Computed values

* Ca5Pd2 (C2/c), (001) surface, 11.3 Å film: r2SCAN+D3(BJ)-ATM calculated electronic band gap 0.00 eV
* GdF3 (Pnma): HSEsol highest spin magnetic moment among all atomic sites 6.944 Bohr magnetons
* orthorhombic silver aluminum oxide (#33), (100)-oriented surface, 5.3 Å thick layer: HISS+SOC EA 2.85 eV
* Au5Sn (R32), Lu substituting for Au (next to 10 Au and 2 Sn), 1 in 20: WC (remark: doubtful: it includes the strain energy of another functional's geometry) substitution energy E_sub -2.15 eV
* orthorhombic TiMoNi2Al4 (#25), neutral Al vacancy (next to 4 Al, 2 Mo, 6 Ni and 2 Ti), supercell size: 32 atoms: PBEsol+DMFT largest long-lived d-shell local moment in the paramagnetic state 0.219 Bohr magnetons, largest instantaneous d-shell moment m_inst 1.756 Bohr magnetons
* hexagonal Ag2V3S6Te (#189), substitutional Zn impurity at the Ag site, 1 of 6 replaced: HSE12 electronic density of states near the Fermi level (within about 0.4 eV) 0.230 states/eV per atom
* TiAl2 (P63/mmc), V substituting for Ti, 1 in 12: MVS electronic density of states near the Fermi level (within about 0.4 eV) 0.431 states/eV per atom
* GdAgSi (P-62m), (10-10) surface, 18.1 Å film: r2SCAN (remark: doubtful: the k-mesh, or the interpolation on it, may be too coarse) electron work function 2.81 eV
* tetragonal MnGaGe (#129), substitutional vanadium impurity at the Mn site, 1 of 8 replaced: PBEsol+DMFT largest long-lived d-shell local moment in the paramagnetic state 2.072 Bohr magnetons, largest instantaneous d-shell moment m_inst 2.656 Bohr magnetons
* NiSn (P63/mmc), (11-20) surface, 13.7 Å film: HSE06 calculated electronic band gap 0.00 eV
* monoclinic Ba2CaSnSe4 (#10), substitutional In impurity at the Sn site, 1 of 4 replaced: r2SCAN+D3(BJ) (remark: doubtful: it includes the strain energy of another functional's geometry) substitution energy E_sub 0.24 eV
* rhombohedral Rb2K2CdP2 (#166), (11-20)-oriented surface, 14.5 Å thick layer: HSE06 calculated minimum vertical band gap 0.942 eV
* hexagonal Pd2InSb (#187): optB88-vdW electronic density of states near the Fermi level (within about 0.4 eV) 0.490 states/eV per atom
* monoclinic SrZnB2O5 (#5), neutral B self-interstitial, 27-atom supercell, elemental reference states: PET-OMat-S (machine-learned potential) formation energy 2.55 eV
* monoclinic Ba2ScP2 (#15): r2SCAN+SOC electronic density of states near the Fermi level (within about 0.4 eV) 0.594 states/eV per atom
* rhombohedral MgPb3S4 (#166), (11-20)-oriented surface, 8.1 Å thick layer: PBEsol EA 3.25 eV
* rhombohedral Mg2ScTi3S8 (#166), substitutional As impurity at the S site (next to 1 Mg and 3 Ti), 1 of 16 replaced: r2SCAN a 7.258 Å, c 18.52 Å, average distance from the dopant site to its 4 nearest neighbors 2.528 Å, relative change in volume per atom 1.079 %
* orthorhombic Ta3Ir2PdGaIn2 (#38): r2SCAN calculated density 14.69 g cm⁻³, average nearest-neighbor distance 2.699 Å, a 2.944 Å, b-axis length 13.21 Å, c 7.744 Å, avg. distance from In to its 12 NNs 2.924 Å
* 4H-ZnS (P63mc): HSE06 calculated largest eigenvalue gap in the neighborhood of the Fermi level 3.434 eV, calculated electronic gap between occupied and empty levels 3.434 eV; vs lab value: band gap 3.85 eV (4H)
* cubic NbFe2 (#227), neutral Nb vacancy, supercell size: 24 atoms: PBEsol electronic density of states near the Fermi level (within about 0.4 eV) 1.212 states/eV per atom, spin polarisation in the vicinity of the Fermi level -3.26 %, net spin magnetization integrated over the cell 17 Bohr magnetons, highest spin magnetic moment among all atomic sites 1.401 Bohr magnetons
* KBaBi, (11-20) film, thickness of about 12 Å, with substitution of the outermost K by Au: HSE06 (remark: doubtful) electron work function 3.11 eV
* stannite Cu2CdSnSe4 (I-42m), P substituting for Cu, 25% P: r2SCAN a 5.789 Å, c 12.23 Å, average distance from the dopant site to its 4 nearest neighbors 2.632 Å, relative change in volume per atom 3.642 %
* monoclinic CdZn2S3 (#8), neutral S vacancy (site 6 of 6), 36-atom supercell, elemental reference states: HSE06 (remark: doubtful: it includes the strain energy of another functional's geometry) formation energy 2.28 eV
* Sc2FeAl4Ge2 (I4/mmm), (101) surface, 7.8 Å film: r2SCAN+rVV10 electronic density of states near the Fermi level (within about 0.2 eV) 0.551 states/eV per atom